1. SmCu2Si2 (I4/mmm, No. 139): DFT-r2SCAN plasma frequency 5.20 eV, rms Fermi velocity 8.40 ×10⁵ m/s, resistivity times mean free path 15.6 ×10⁻¹⁶ Ω m², lowest plasma frequency 5.18 eV, highest plasma frequency 5.24 eV, resistivity times mean free path along best axis 14.0 ×10⁻¹⁶ Ω m²
2. Sc2Pt3Cu2 (C2/m, No. 12): DFT-r2SCAN nearest neighbours (Pt–Cu) 2.55 Å, nearest neighbours (Sc–Pt) 2.68 Å
3. LiLa4Cd3 (I4/mmm, No. 139): DFT-r2SCAN formation energy -0.28 eV/atom
4. KLiPbF4 (P2_1/m, No. 11): DFT-r2SCAN electron density of states mass 3.2 m_e, effective density of conduction states at 300 K 1.4e+20 per cm³, distance to the next conduction band 0.10 eV, hole mass 8.7 m_e, hole density of states mass 16 m_e, effective density of valence states at 300 K 1.7e+21 per cm³
5. BaIn4Se7 (Pmn21): r2SCAN+rVV10 electrons per atom (filled shells, Ba 5p) 6.0, band centre from the valence band top (filled shells, Ba 5p) -13.09 eV, electrons per atom (filled shells, In 5s) 1.0, band centre from the valence band top (filled shells, In 5s) -5.82 eV, electrons per atom (filled shells, In 5p) 1.6, electrons per atom (filled shells, Se 4p) 4.6
6. Sc10C3Bi4 (I4/mmm): DFT-r2SCAN resistivity times mean free path along worst axis 52.2 ×10⁻¹⁶ Ω m²
7. LiAgMnI4 (I-4, No. 82): r2SCAN+U+rVV10 shifted to the HSE06 gap refractive index at 589 nm (across c) 2.06, refractive index at 589 nm (along c) 2.05
8. Pd3PtS4 (P4_2/m, No. 84): DFT-r2SCAN gap slope with pressure 8.6 meV/GPa, computed gap slope with log volume -1.15 eV, computed least direct gap slope with log volume -1.15 eV, hydrostatic bulk modulus 133 GPa